DFT results

r2SCAN+rVV10 run on Ge(SeO4)2 (P-3) finished: bulk modulus B_0 = 44 GPa
DFT-r2SCAN run on HfTa2O7 (C2/c) finished: bulk modulus B_0 = 151 GPa
DFT-r2SCAN run on ReFeP (Pnma, No. 62) finished: bulk modulus B_0 = 313 GPa
DFT-r2SCAN run on CaAlCrO4 (P2_1/m, No. 11) finished: bulk modulus B_0 = 163 GPa
DFT-r2SCAN run on ThAu2Al2 (P4/nmm, No. 129) finished: bulk modulus B_0 = 126 GPa
DFT-r2SCAN run on Ba3SrTh4O12 (R3c, No. 161) finished: bulk modulus B_0 = 112 GPa
DFT-r2SCAN run on La7Cu6RhO21 (R-3, No. 148) finished: bulk modulus B_0 = 175 GPa
DFT-r2SCAN run on Ta6Mo5Pt (Immm, No. 71) finished: bulk modulus B_0 = 245 GPa